When the initial uptake of (benzene)(1,3-cyclohexadiene)ruthenium after the inhibitor butanethiol (100 Pa; a layer with a one-molecule gap in each cell wherever it stays) on bare TiN(100) versus amorphous SiO2 with 4.1 OH per nm² (precursor at 10 Pa) is calculated with transition-state theory on rev-vdW-DF2//r2SCAN+rVV10 (no better than guessing on published processes) (remark: this method missed its lab check on sticking probabilities; first steps on ideal surfaces, not a film's selectivity; one patch of a glass that a learned potential made; the limits are for a further step that takes 1 s or no time; the slab has a lower form; this approach missed its lab check on selectivity; uptake on SiO2 may be too low; uptake on TiN(100) is rough), the lower limit of log10(uptake rate on TiN(100) / uptake rate on SiO₂) at 150 °C is -48.6, the lower limit of log10(uptake rate on TiN(100) / uptake rate on SiO₂) at 250 °C is -39.2, the lower limit of log10(uptake rate on TiN(100) / uptake rate on SiO₂) at 350 °C is -32.9, the upper limit of log10 of the uptake rate on TiN(100) over that on SiO₂ at 150 °C is -45.3, the upper limit of log10 of the uptake rate on TiN(100) over that on SiO₂ at 250 °C is -33.9 and the upper limit of log10 of the uptake rate on TiN(100) over that on SiO₂ at 350 °C is -26.2.